Calculated properties

* monoclinic ZrO2 [P21/c], Cl on O's site, charge +2, spin 1/2, on the O site with 3 Zr at a mean 2.09 Å, about C1 symmetry, nucleus: Zr with 7 O at 2.06 to 2.30 Å and 1 Cl at 2.95 Å, 2.19 Å from the atom with the most spin: DD-PBE0 on HSE06 geometries (remark: this charge is never the stable one) quadrupole interaction constant eQV_zz/h for zirconium-91 -32.6 MHz, net unpaired spin inside the atomic Voronoi polyhedron -0.009 electrons